First-principles data

Task: estimate the PBE+D3(BJ) result for InGaSe2 [R3m].
Answer: K_0 29 GPa